Simulation summary

## B2 Co2 La1 (I4/mmm), geometry optimized at the r²SCAN level
r2SCAN + spin-orbit coupling results
⟨v_F⟩: 4.36 ×10⁵ m/s

## La7Ni16 (I-42m), r2SCAN structure
r²SCAN results
⟨v_F⟩: 1.90 ×10⁵ m/s

## Nb3 Si2 (P4/mbm), geometry optimized at the r²SCAN level
HSE results
⟨v_F⟩: 5.17 ×10⁵ m/s

## Ca1 Ir1 Si3 (I4mm), geometry optimized at the r²SCAN level
r2SCAN + spin-orbit coupling results
⟨v_F⟩: 6.10 ×10⁵ m/s

## Lu1 Ni1 (Pnma), crystal structure from r²SCAN, cell edges b, c, a in order of increasing length
r2SCAN + spin-orbit coupling results
⟨v_F⟩: 4.51 ×10⁵ m/s

## Ba1 Cu2 Sb2 (P4/nmm), geometry optimized at the r²SCAN level
HSE results
⟨v_F⟩: 9.87 ×10⁵ m/s

## Ca1 Ge2 Pt2 (P4/nmm), geometry optimized at the r²SCAN level
GGA-PBEsol results
⟨v_F⟩: 6.13 ×10⁵ m/s

## Al1 Zr3 (Pm-3m), geometry optimized at the r²SCAN level
HSE results
⟨v_F⟩: 4.68 ×10⁵ m/s

## LuNi2Al3 (P6/mmm), r2SCAN structure
LAK results
⟨v_F⟩: 5.81 ×10⁵ m/s

## D019 La3Al, geometry optimized at the r²SCAN level
LAK results
⟨v_F⟩: 3.86 ×10⁵ m/s

## orthorhombic copper diselenide, relaxed using the r2SCAN functional, c the shortest axis and b the longest
HSE results
⟨v_F⟩: 7.28 ×10⁵ m/s

## CsCl-type LaZn, geometry optimized at the r²SCAN level
LAK results
remark: the lattice has imaginary phonons at 295 K in one or more functionals
⟨v_F⟩: 5.52 ×10⁵ m/s